At the r²SCAN level, orthorhombic SrNbO3 shows a spin polarization of the current (negative for minority spin) of 0.00 %, a minimum plasma frequency over all directions of 4.68 eV, a highest Drude plasma frequency along any direction of 4.76 eV, a ρλ of 14.9 10⁻¹⁶ Ω m², a best-axis resistivity scaling figure of merit ρ0 × λ of 14.7 10⁻¹⁶ Ω m² and a ρλ figure of merit along the least favorable axis of 15.1 10⁻¹⁶ Ω m².
According to HSE06, tolovkite (IrSbS) (space group #198) has an n-type Fermi surface complexity factor Nv*K* from HSE06 of 4.6, a me* (HSE06, lightest direction) of 1.41 m₀, a largest principal electron effective mass (HSE06) of 1.41 m₀, a minimum vertical separation between the two lowest conduction bands near the CBM (HSE06) of 0.04 eV, an assured electron Fermi-surface complexity factor Nv*K* at the HSE06 level of 0.2 and an assured HSE06 electron DOS effective mass of 2.23 m₀.